Computed values

Compound	Symmetry	Functional	Formation enthalpy [eV atom⁻¹]
RuCe2N3	Immm	r2SCAN meta-GGA	-1.3
Al2BiS4	P4/nnc	r2SCAN meta-GGA	-1.0